Computed values

Formula, Symmetry, Case, Theory, Surface energy σ [J m⁻²]
GaNiZr(11-21) surface, P-62m, NSP calculation, r2SCAN, 1.88
Co3FeMn4(100) surface, Immm, -, r2SCAN, 2.23